Simulation summary

Task: estimate the rev-vdW-DF2 result for RhH(PF<sub>3</sub>)<sub>4</sub> adsorbed on Rh(111) with a precoverage of 5.7 NH nm⁻² (A = 1.57 nm²) (remark: an adsorbed state may be short-lived).
Answer: q<sub>Bader</sub>(ads) -0.84 e, adsorption-induced work function change 1.12 eV and ω<sub>max</sub> of the adsorbate (harmonic) 1285 cm^-1

Q: What does rev-vdW-DF2 give for H<sub>2</sub>/Ir(211) with 2.2 acac nm⁻² preadsorbed (1.82 nm² cell, acac: acetylacetonate) (remark: it may split as it lands)?
A: The q<sub>Bader</sub>(ads) is 0.00 e, the adsorption-induced work function change is 0.02 eV and the ω<sub>max</sub> of the adsorbate (harmonic) is 4253 cm^-1.

Task: estimate the rev-vdW-DF2 result for MoBr4 adsorbed on Mo(110) precovered with 7.1 CH3 per nm² (1.12 nm² cell).
Answer: q<sub>Bader</sub>(ads) -1.02 e, adsorption-induced work function change 1.33 eV and ω<sub>max</sub> of the adsorbate (harmonic) 253 cm^-1

Q: What does r2SCAN+rVV10 give for Si<sub>2</sub>Cl<sub>6</sub> on hydroxylated β-Ga<sub>2</sub>O<sub>3</sub>(010) with 5.8 nm⁻² terminal and 5.8 nm⁻² bridging OH (coverage 0.73 × 10¹⁴ cm⁻², molecular state) (remark: partly dissociated, with a bond stretched by over 18%; at best metastable, as a reacted form is lower in r2SCAN+rVV10; a bond of the surface opens)?
A: The total Bader charge summed over the adsorbate atoms, net of nuclear charge is 0.04 e and the adsorption-induced change in vacuum level, ΔE<sub>vac</sub> is 1.05 eV.